Calculated properties

r2SCAN meta-GGA run on barium silver indium oxide (Ba2AgInO4) (P4/mmm) finished: shear modulus μ = 27.5 GPa, Young modulus = 74.7 GPa, Poisson's ratio (μ) = 0.36, ρ = 6.27 g/cm^3, bulk modulus = 88.3 GPa, universal anisotropy index A^U = 4.9
r2SCAN meta-GGA run on zirconium platinum nitride (Zr3PtN) (Cmcm) finished: shear modulus μ = 85.6 GPa, Young modulus = 221 GPa, Poisson's ratio (μ) = 0.29, ρ = 9.36 g/cm^3, bulk modulus = 178 GPa, universal anisotropy index A^U = 0.10
r2SCAN meta-GGA run on Ti4Ru (R-3m) finished: shear modulus μ = 71.9 GPa, Young modulus = 186 GPa, Poisson's ratio (μ) = 0.29, ρ = 6.10 g/cm^3, bulk modulus = 147 GPa, universal anisotropy index A^U = 0.05
r²SCAN+U+rVV10 run on magnesium manganese bromide (Mg3MnBr8) (R-3m) finished: shear modulus μ = 12.1 GPa, Young modulus = 30.5 GPa, Poisson's ratio (μ) = 0.26, ρ = 3.98 g/cm^3, bulk modulus = 18.9 GPa, universal anisotropy index A^U = 3.0
r2SCAN meta-GGA run on Sc3Co2Pt (P4/mmm) finished: shear modulus μ = 65.1 GPa, Young modulus = 165 GPa, Poisson's ratio (μ) = 0.26, ρ = 7.60 g/cm^3, bulk modulus = 117 GPa, universal anisotropy index A^U = 0.01
r²SCAN+U run on NiSrP2O7 (P21/c) finished: shear modulus μ = 43.2 GPa, Young modulus = 108 GPa, Poisson's ratio (μ) = 0.25, ρ = 3.85 g/cm^3, bulk modulus = 70.6 GPa, universal anisotropy index A^U = 0.40
r²SCAN+rVV10 run on beta-mercury(II) iodate finished: shear modulus μ = 18.7 GPa, Young modulus = 49.6 GPa, Poisson's ratio (μ) = 0.33, ρ = 6.56 g/cm^3, bulk modulus = 47.1 GPa, universal anisotropy index A^U = 0.50
r2SCAN meta-GGA run on aluminum sulfide (Al7S10) (R32) finished: shear modulus μ = 21.5 GPa, Young modulus = 50.4 GPa, Poisson's ratio (μ) = 0.17, ρ = 2.19 g/cm^3, bulk modulus = 25.2 GPa, universal anisotropy index A^U = 0.18